Calculated properties

Within r2SCAN, tetragonal Ni1 Pt2 Ta1 (space group I4/mmm) is found to have a lattice constant a of 3.859 Å, a lattice constant c of 7.800 Å, a density of 18.01 g/cm³, a mean distance to the nearest neighbour of 2.728 Å, a shortest distance from Ni to its first shell of neighbours of 2.728 Å and a longest distance from Ni to its first shell of neighbours of 2.743 Å.